LiCuZn (Imma) was studied in DFT (PBEsol), where its crystal density equals 5.36 g/cm^3 and its DOS at EF equals 0.38 per eV per atom.
Within DFT (PBEsol), L12 YPt3 (Pm-3m) is found to have a crystal density of 16.70 g/cm^3 and a DOS at EF of 0.77 per eV per atom.
Zr2Nb2MoAl (C2/m) was studied in r2SCAN meta-GGA, where its crystal density equals 7.15 g/cm^3, its E_compound − E_competing phases equals 67 meV per atom, its E_coh per atom equals 5.76 eV atom⁻¹ and its DOS at EF equals 1.09 per eV per atom.
Within r2SCAN meta-GGA, half-Heusler LiZnSb is found to have a crystal density of 5.05 g/cm^3, an E_compound − E_competing phases of 6 meV per atom and an E_coh per atom of 2.31 eV atom⁻¹. Experiment gives LiZnSb (GaGeLi type, P63mc) a density of 5.222 g/cm³.
Within r2SCAN meta-GGA, ZrCoSn (P-62m) is found to have a crystal density of 8.44 g/cm^3, an E_compound − E_competing phases of 20 meV per atom, an E_coh per atom of 5.00 eV atom⁻¹ and a DOS at EF of 0.22 per eV per atom.
Within r2SCAN meta-GGA, Hf3B2C2 (R-3m) is found to have a crystal density of 12.09 g/cm^3, an E_compound − E_competing phases of 36 meV per atom, an E_coh per atom of 7.71 eV atom⁻¹ and a DOS at EF of 0.15 per eV per atom.
V2CoB (Cmcm) was studied in DFT (PBEsol), where its crystal density equals 6.92 g/cm^3 and its DOS at EF equals 1.03 per eV per atom.
YAsTe (I4/mmm) was studied in r2SCAN+rVV10, where its crystal density equals 6.47 g/cm^3, its E_compound − E_competing phases equals 69 meV per atom, its E_coh per atom equals 4.62 eV atom⁻¹ and its DOS at EF equals 0.28 per eV per atom.